Computed values

RPBE predicts that an Ag monomer on Rh(110) (remark: the same calculation in r2SCAN+rVV10 missed its lab check on metal adatoms) has an adsorption energy from the free atom (negative if bound) of -2.309 eV. PBEsol gives isolated Mn(ads) on biaxially strained Mo(110) (ε = −3%, compressive) (remark: the same calculation in r2SCAN+rVV10 missed its lab check on metal adatoms) an adsorption energy from the free atom (negative if bound) of -3.711 eV. PBEsol gives an isolated Mn adatom on Cu(100) under 3% biaxial tensile strain (remark: the same calculation in r2SCAN+rVV10 missed its lab check on metal adatoms) an adsorption energy from the free atom (negative if bound) of -3.106 eV.